First-principles data

Crystal & Case & Functional & Remark & Molybdenum-95 NQCC [MHz] \\
\hline
monoclinic hafnium dioxide & Mo interstitial, charge +1, spin 1/2, about C1 symmetry, nucleus: Mo with 6 O at 2.10 to 2.23 Å and 3 Hf at 2.58 to 2.70 Å, part of the defect and with the most spin & PBEsol on HSE06 geometries & not checked against measurements & 4.91 \\